Calculated properties

formula	system	method	remark	log10 of the net rate per site in s⁻¹, ignoring competing reactions (150 °C)	log10 of the net rate per site in s⁻¹, ignoring competing reactions (250 °C)	log10 of the net rate per site in s⁻¹, ignoring competing reactions (350 °C)
amorphous Si3N4 film surface with NH2 and NH site densities of 4.3 and 4.3 nm⁻², respectively	reaction [CHO2]* + Mo(CO)6 → [CHO2]Mo(CO)5* + CO at a full inhibitor layer of HCOOH (bound by HCOOH + NH2* → CHO2* + NH3; 4.3 per nm²), 1.16 nm² supercell, gas pressure 10 Pa	transition-state theory on r²SCAN+rVV10	not checked against measurements; an unconfirmed saddle; its edge-sharing tetrahedra may be unusually reactive; one patch of a glass that a learned potential made; the separated products may be too high; the slab has a lower form; with estimated vibrations	-9.7	-7.8	-6.4
a-SiO2 with a surface OH coverage of 4.1 per nm²	reaction [CH2O3S]H* + RuO4 → [CH2O3S]ORuO2(OH)* at a full inhibitor layer of methanesulfonic acid (bound by MeSO3H + OH* → CH3SO3* + H2O; 3.4 per nm²), less one molecule per cell,, 1.45 nm² supercell, gas pressure 10 Pa	transition-state theory on ωB97M-V//r²SCAN+rVV10	not checked against measurements; an unconfirmed saddle; one patch of a glass that a learned potential made; the slab has a lower form; with estimated vibrations	-10.7	-8.7	-7.2